Simulation summary

PBE with spin-orbit coupling, by independent particles and with the shift to HSE06's gap gives the cesium bismuth rhenium oxide Cs₂BiReO₆ [#160] (gap: HSE06, wavelength: 589, thickness: 500) an electronic part of the relative permittivity at the IPA level with spin-orbit effects of 3.71.
PBE with spin-orbit coupling, by independent particles and with the shift to HSE06's gap gives double perovskite Ba₂LuSbO₆ (gap: HSE06, wavelength: 266, thickness: 500) an electronic part of the relative permittivity at the IPA level with spin-orbit effects of 3.96.